H_i in a melt-quenched a-InGaZnO4 model, dT/dt = -3 K/ps during the quench, 168-atom sample no. 6 by r2SCAN + transition-state theory (remark: a learned potential made the glass; the activation energy is too high, to judge by measurements) → log10 of the defect's diffusivity in cm²/s (charge +1, at 100 °C) -20.4, log10 of the defect's diffusivity in cm²/s (charge +1, at 200 °C) -16.1, log10 of the defect's diffusivity in cm²/s (charge +1, at 300 °C) -13.4, log10 of the defect's diffusivity in cm²/s (charge +1, at 400 °C) -11.5
a-InZnO (In:Zn = 1:1), O atom (bonded to 1 In and 3 Zn; 3.23 Å from the defect) at an O vacancy (charge +2; the missing O was bonded to 1 In and 3 Zn; nearest metals Zn at 2.3 Å, Zn at 2.3 Å, Zn at 2.5 Å, In at 2.5 Å and Zn at 3.0 Å) by LAK on r2SCAN geometries (remark: such values missed their lab check; a learned potential made the glass) → quadrupole coupling C_Q of ¹⁷O -2.47 MHz
gaseous TaF5(OH2)⁻, doublet, anion of: aquapentafluorotantalum by ωB97X-D3(BJ) → zero-point energy 0.955 eV
SiH4 on F-precovered Mo(110) (10.7 F/nm²), 1.12 nm² cell by optB88-vdW//rev-vdW-DF2 (remark: the same calculation in rev-vdW-DF2 missed its lab check on clean surfaces; the layer rearranges into a higher form than its reference, and a lower one may exist; an adsorbed state may be short-lived; it may split as it lands; the layer has a lower arrangement that the search missed) → adsorption energy (negative if bound) -1.15 eV, change in adsorption energy from the clean surface (positive if weaker) 1.12 eV
a-InZnO (In:Zn = 2:1), Zn atom (neighbours O at 1.92, 1.99 and 2.07 Å; H at 1.61 Å; nearest metal Zn at 2.74 Å; 1.61 Å from the defect) at interstitial H (charge -1; as H on metal; nearest metals Zn at 1.6 Å, Zn at 1.7 Å, In at 3.0 Å, Zn at 3.3 Å and In at 3.4 Å) by HSE06 on r2SCAN geometries (remark: such values missed their lab check; a learned potential made the glass; usually not the lowest form at this charge) → quadrupole coupling C_Q of ⁶⁷Zn -23.7 MHz, field-gradient asymmetry η 0.50
Cl-covered Ge(111), reaction PH3(g) + Cl* → PH2* + HCl(g) (exchange with a surface group; the two bonds swap partners) at a surface Ge atom, 1.25 nm² cell by r2SCAN+rVV10 → zero-point correction to the adsorption energy before reaction 0.02 eV, zero-point correction to the reaction energy (from the separated reactants to the separated products) -0.01 eV
PtSi(001)-Si (MnP prototype), flat clean surface, cut with its top layer 0.66 Å above the next (Pt) layer, primitive surface cell by r2SCAN → relaxation of the top interlayer spacing (negative if it contracts) 32.4 %
reaction TaCp(CO)3* → TaCp(CO)2* + CO* on Si-terminated TaSi2(10-12) by harmonic transition-state theory on r2SCAN+rVV10//rev-vdW-DF2 (remark: the same calculation in rev-vdW-DF2 missed its lab check on barriers; the surface itself rearranges; the barrier may be far too high, as the path may not begin at the reactant's lowest pose; an earlier saddle may be higher) → log10 of the forward rate constant in s⁻¹ (200 °C) 3.9, log10 of the forward rate constant in s⁻¹ (300 °C) 5.6, log10 of the forward rate constant in s⁻¹ (400 °C) 6.8, log10 of the backward rate constant in s⁻¹ (300 °C, per site at unit coverages) -0.1
Mn adatom on bare TiN(100) by RPBE (remark: the same calculation in r2SCAN+rVV10 missed its lab check on barriers; the program warned about an electronic state) → hopping diffusion barrier in the easiest direction 0.218 eV
cubic Cu (copper) (Fm-3m, no. 225), Ni_Cu at the (111) intrinsic stacking fault by PBEsol on r2SCAN geometries (remark: not checked against measurements) → segregation energy (on the site nearest the fault plane, negative if bound) 0.027 eV, segregation energy (on the lowest site near the fault, negative if bound) -0.005 eV
aqueous Si-N bond scission in Si(NHSiH3)(NH2)2-NH2 (a cluster representing silicon nitride) by HF in the presence of H3O⁺, 3 further explicit waters, etchant at 1 mol/L, its parts already together, associative path by PBE0-D3(BJ)/SMD//B3LYP-D4 (remark: this method missed its lab check) → Gibbs energy of the reactant complex relative to the separated reactants (25 °C) -43.1 kJ/mol, Gibbs energy of the first transition state relative to the separated reactants (Si-O forms, 25 °C) -24.0 kJ/mol, Gibbs energy of the first intermediate relative to the separated reactants (adduct, 25 °C) -53.4 kJ/mol, Gibbs energy of the second intermediate relative to the separated reactants (adduct, 25 °C) -82.5 kJ/mol, Gibbs energy of the third transition state relative to the separated reactants (2 H transfers, 25 °C) -74.2 kJ/mol, Gibbs energy of the third intermediate relative to the separated reactants (adduct, 25 °C) -102.1 kJ/mol
zinc blende gallium(III) arsenide, point defect N_As, neutral, 1e20 defects/cm³ by r2SCAN + T-matrix and Boltzmann transport (remark: this method missed its lab check) → mean phonon-defect scattering rate (0.5 THz) 0.0093 ns⁻¹, mean phonon-defect scattering rate (1 THz) 0.19 ns⁻¹, mean phonon-defect scattering rate (1.5 THz) 1.7 ns⁻¹, mean phonon-defect scattering rate (2 THz) 12 ns⁻¹, mean phonon-defect scattering rate (3 THz) 76 ns⁻¹, mean phonon-defect scattering rate (4 THz) 18 ns⁻¹
a shorted capacitor of tetragonal (P4mm) PbZr0.5Ti0.5O3 (001) between SrO-ended SrNbO3(001) electrodes, 17 cation planes thick, ending in (Zr,Ti)O2, ordered alloy, cubic perovskite SrNbO3 strained to fit the film, abrupt single-domain model by TASK on r2SCAN+rVV10 geometries (remark: the same calculation in HSE06 missed its lab check; sensitive to the k-mesh; carriers spilled into the film in r2SCAN+rVV10, so barriers and fields reflect a pinned band edge, not the interface) → electron barrier (interface that the polarization points away from) 0.51 eV, electron barrier (interface that the polarization points toward) -0.49 eV, hole barrier (interface that the polarization points away from) 2.91 eV, hole barrier (interface that the polarization points toward) 3.91 eV
an isolated pair of neutral C and Mn atoms, lowest electronic state found, head-on collision, by centre-of-mass energy by scalar-relativistic PBE0 (remark: not checked against measurements) → distance of closest approach (at 1000 eV) 0.3326 Å, distance of closest approach (at 3000 eV) 0.2054 Å
initially bare Ru(0001), after adsorbing 11.9 Br per nm², removal of one surface atom as RuBr2(g), 0.76 nm² cell by rev-vdW-DF2//r2SCAN+rVV10 (remark: not checked against measurements; a rebuilt layer, which a real surface needn't reach; an upper bound) → removal energy (at the easiest site found, with any ligands taken from the surface) 2.67 eV
clean GaSb(110) surface, reaction Bi (adatom) + Sb (top layer) → Bi (top layer) + Sb (adatom) (an adatom's exchange into the top layer), 1.58 nm² cell by transition-state theory on rev-vdW-DF2//r2SCAN+rVV10 (remark: not checked against measurements) → log10 of the rate constant of crossing the barrier in s⁻¹ (400 °C) 6.4, log10 of the rate constant of crossing the barrier in s⁻¹ (550 °C) 7.5, log10 of the rate constant of crossing the barrier in s⁻¹ (700 °C) 8.3
initially bare rutile SnO2(110), after replacing 7.0 O per nm² by 2 Cl each, 1.29 nm² cell by r2SCAN+rVV10 (remark: a rebuilt layer, which a real surface needn't reach; sensitive to the slab's thickness) → shift of the vacuum level from the unmodified surface (against the potential deep in the slab) 0.68 eV
vacant Si site near the boundary between Si3N4 and a Si(001) substrate, 1.1 Å into the Si from interface 2, at a site bonded to 2 N + 2 Si by r2SCAN (remark: one site in one model; shallow levels aren't counted; includes a wider rearrangement of the stack) → stable charge with the Fermi level at the VBM of Si 2 e, stable charge with the Fermi level at the CBM of Si -2 e
the gas-phase dissociative ionization e⁻ + GaMe2(NMe2) → GaMe2 + NMe2⁺ + 2 e⁻ by B2GP-PLYP-D3(BJ)//ωB97X-D3(BJ) (remark: not checked against measurements; a ground state's spin is unsure; the ion is taken intact, though it has a lower isomer) → thermochemical threshold energy at 0 K 12.29 eV
CCHCO* fragmentation step giving CHC* + CO* on an Ni(111) slab by harmonic transition-state theory on r2SCAN+rVV10//rev-vdW-DF2 (remark: the same calculation in rev-vdW-DF2 missed its lab check on barriers) → log10 of the forward rate constant in s⁻¹ (200 °C) 8.0, log10 of the forward rate constant in s⁻¹ (300 °C) 9.0, log10 of the forward rate constant in s⁻¹ (400 °C) 9.8, log10 of the backward rate constant in s⁻¹ (300 °C, per site at unit coverages) 0.2
α-cristobalite SiO2(101) with 4.9 single silanols per nm², band of the rock of NH2 bonded to Mo (one mode per cell) at the reacting site after the step O-MoCl4* + NH3 → O-MoCl3(NH2)* + HCl (earlier: MoCl5 binds at O-H and loses Cl as HCl), 1.6 nm² cell by PBEsol (remark: not checked against measurements; the product may have lower forms) → infrared intensity (per cell, field normal to the surface) 0.4 km/mol
CH3 adsorbed on the O-precovered Al-terminated θ-CuAl2(001) surface (10.9 O atoms/nm²), 1.46 nm² cell by rev-vdW-DF2 (remark: this method missed its lab check on clean surfaces; the surface itself rearranges; an adsorbed state may be short-lived; the layer has a lower arrangement that the search missed; may include a further rebuilding of the surface) → adsorption energy (negative if bound) -2.75 eV, change in adsorption energy from the clean surface (positive if weaker) -0.48 eV
InAs (F-43m) with 6.25% of the As atoms replaced by P (1.1×10²¹ cm⁻³), periodic array of neutral dopants, at the undoped r2SCAN+rVV10 lattice, no spin-orbit coupling by r2SCAN (remark: not checked against measurements) → dopant scattering potential for electrons (rms matrix element times cell volume, between states 1.03 Å⁻¹ apart and 1.19 eV from the band edge) 2 eV Å³
Ba-doped m-Hf0.5Zr0.5O2 (P21/c), 9.38 cat% Ba, with 4.69% compensating O vacancies, stress-free, one quasi-random Zr15Hf14Ba3O61 cell by HSE06 (remark: not checked against measurements) → shortest edge of the pseudocubic cell 5.184 Å, middle edge of the pseudocubic cell 5.257 Å, longest edge of the pseudocubic cell 5.346 Å